clean (001) surface of monoclinic WO3, ordered monolayer of the phosphonic acid C12H11O3P (R-PO(OH)2 → RPO3H* + H*, R = biphenyl-4-yl, H* on a surface anion), 3.69 molecules per nm², 2 per cell by optB88-vdW on rev-vdW-DF2 geometries (remark: not checked against measurements; protons moved, so the layer isn't quite the equation's product) → grafting energy per molecule from the vapour onto the ungrafted surface (favourable when negative) -2.99 eV
adsorbate-free Cu(111) surface, ordered monolayer of the phosphonic acid C6H2F5O3P (R-PO(OH)2 → RPO3H* + ½ H2, R = pentafluorophenyl), 3.04 molecules per nm², 1 per cell by rev-vdW-DF2 (remark: not checked against measurements) → grafting energy per molecule from the vapour onto the ungrafted surface (favourable when negative) -1.60 eV, reaction energy per unit area relative to the uncoated surface and gas-phase molecules (negative = favorable) -4.9 eV/nm², bare-substrate work function 5.06 eV
adsorbate-free Ru(0001) surface, ordered monolayer of the carboxylic acid C3H6O2 (R-COOH → RCOO* + ½ H2, R = ethyl), 4.54 molecules per nm², 2 per cell by r2SCAN+rVV10 on rev-vdW-DF2 geometries (remark: not checked against measurements) → grafting energy per molecule from the vapour onto the ungrafted surface (favourable when negative) -1.72 eV, bare-substrate work function 5.16 eV
silanol-terminated (101) alpha-cristobalite SiO2 with 4.9 Q³ Si-OH sites per nm², ordered monolayer of the silanetriol C6H8O3Si (O-H* + R-Si(OH)3 → O-Si(OH)2R* + H2O, R = phenyl), 4.9 molecules per nm², 2 per cell by BEEF-vdW on rev-vdW-DF2 geometries (remark: not checked against measurements; the silanes aren't cross-linked; includes a rearrangement of the surface) → grafting energy per molecule from the vapour onto the ungrafted surface (favourable when negative) -0.42 eV
hydrogen-terminated germanium (100) 2×1 surface with one hydrogen atom on every dimer atom, ordered monolayer of the alkene C13H26 (Ge-H* + R-CH=CH2 → Ge-CH2CH2R*, R = undecyl), 3.13 molecules per nm², 1 per cell by optB88-vdW on rev-vdW-DF2 geometries (remark: not checked against measurements) → grafting energy per molecule from the vapour onto the ungrafted surface (favourable when negative) -2.62 eV
clean alpha-Al2O3 (0001), ordered monolayer of the amine C4H11N (R-NH2 → RNH2*, R = butyl), 5.11 molecules per nm², 1 per cell by BEEF-vdW on rev-vdW-DF2 geometries (remark: not checked against measurements) → grafting energy per molecule from the vapour onto the ungrafted surface (favourable when negative) -1.41 eV
adsorbate-free W(110) surface, ordered monolayer of the phosphonic acid C10H6F17O3P (R-PO(OH)2 → RPO3H* + ½ H2, R = 1H,1H,2H,2H-perfluorodecyl), 2.83 molecules per nm², 1 per cell by BEEF-vdW on rev-vdW-DF2 geometries (remark: not checked against measurements) → grafting energy per molecule from the vapour onto the ungrafted surface (favourable when negative) -2.80 eV, bare-substrate work function 5.07 eV
clean (-111) surface of monoclinic ZrO2, ordered monolayer of the amine C4H11N (R-NH2 → RNH2*, R = butyl), 4.51 molecules per nm², 2 per cell by rev-vdW-DF2 (remark: not checked against measurements) → grafting energy per molecule from the vapour onto the ungrafted surface (favourable when negative) -1.30 eV, reaction energy per unit area relative to the uncoated surface and gas-phase molecules (negative = favorable) -5.9 eV/nm²
bare Cu2O(111), ordered monolayer of the amine C18H39N (R-NH2 → RNH2*, R = octadecyl), 3.23 molecules per nm², 1 per cell by r2SCAN+rVV10 on rev-vdW-DF2 geometries (remark: not checked against measurements; a non-stoichiometric surface may be more stable; includes a rearrangement of the surface) → grafting energy per molecule from the vapour onto the ungrafted surface (favourable when negative) -3.07 eV
bare anatase TiO2(101), ordered monolayer of the alcohol C18H38O (R-OH → RO* + H*, R = octadecyl, H* on a surface anion), 2.58 molecules per nm², 1 per cell by rev-vdW-DF2 (remark: not checked against measurements; protons moved, so the layer isn't quite the equation's product) → grafting energy per molecule from the vapour onto the ungrafted surface (favourable when negative) -2.40 eV, reaction energy per unit area relative to the uncoated surface and gas-phase molecules (negative = favorable) -6.2 eV/nm²
adsorbate-free Mo(110) surface, ordered monolayer of the carboxylic acid C13H23F3O2 (R-COOH → RCOO* + ½ H2, R = 12,12,12-trifluorododecyl), 4.77 molecules per nm², 1 per cell by BEEF-vdW on rev-vdW-DF2 geometries (remark: not checked against measurements; a carboxylate has bent over, and binds through its carbon too) → grafting energy per molecule from the vapour onto the ungrafted surface (favourable when negative) -2.43 eV
adsorbate-free Co(0001) surface, ordered monolayer of the sulfonic acid C18H38O3S (R-SO3H → RSO3* + ½ H2, R = octadecyl), 3.17 molecules per nm², 1 per cell by BEEF-vdW on rev-vdW-DF2 geometries (remark: not checked against measurements) → grafting energy per molecule from the vapour onto the ungrafted surface (favourable when negative) -2.11 eV, bare-substrate work function 5.14 eV
bare TiN(100), ordered monolayer of the phosphonic acid C8H19O3P (R-PO(OH)2 → RPO3H* + ½ H2, R = octyl), 3.2 molecules per nm², 2 per cell by BEEF-vdW on rev-vdW-DF2 geometries (remark: not checked against measurements) → grafting energy per molecule from the vapour onto the ungrafted surface (favourable when negative) -3.11 eV, bare-substrate work function 3.14 eV
clean (001) surface of monoclinic HfO2, ordered monolayer of the phosphonic acid C11H25O3P (R-PO(OH)2 → RPO3H* + H*, R = undecyl, H* on a surface anion), 3.79 molecules per nm², 1 per cell by optB88-vdW on rev-vdW-DF2 geometries (remark: not checked against measurements; includes a rearrangement of the surface) → grafting energy per molecule from the vapour onto the ungrafted surface (favourable when negative) -4.76 eV
adsorbate-free Ta(110) surface, ordered monolayer of the thiol C8H18S (R-SH → RS* + ½ H2, R = octyl), 5.21 molecules per nm², 2 per cell by r2SCAN+rVV10 on rev-vdW-DF2 geometries (remark: not checked against measurements) → grafting energy per molecule from the vapour onto the ungrafted surface (favourable when negative) -3.48 eV, bare-substrate work function 5.02 eV
adsorbate-free Pt(111) surface, ordered monolayer of the thiol C8H18S (R-SH → RS* + ½ H2, R = octyl), 3.75 molecules per nm², 1 per cell by r2SCAN+rVV10 on rev-vdW-DF2 geometries (remark: not checked against measurements) → grafting energy per molecule from the vapour onto the ungrafted surface (favourable when negative) -2.39 eV, bare-substrate work function 5.82 eV